{"compound": "gaseous ScBr2(NH2)", "system": "name: amidodibromoscandium", "method": "binary-encounter-Bethe (BEB) theory on G0W0 levels//ωB97X-D3(BJ)", "remark": "not checked against measurements", "electron-impact ionization rate coefficient (Maxwellian electrons, kT = 2 eV) [m³/s]": 5.2e-16, "electron-impact ionization rate coefficient (Maxwellian electrons, kT = 3 eV) [m³/s]": 4.3e-15, "electron-impact ionization rate coefficient (Maxwellian electrons, kT = 5 eV) [m³/s]": 2.6e-14, "electron-impact ionization rate coefficient (Maxwellian electrons, kT = 10 eV) [m³/s]": 1.2e-13}